With B3LYP-D4/C-PCM, we obtain for the second transition state in the aqueous cleavage of the Sc-O bond of Sc(OH)F(H2O)-OSc(OH)2(H2O) (a cluster model of Sc2O3) by H2O2 (keeping its O-O bond) (3 further explicit waters, etchant at 1 mol/L, a path on which the metal first binds the new group; at this point: H transfer) a Sc-O distance (bond to the leaving group) of 2.068 Å and a magnitude of the imaginary frequency of 385 cm-1.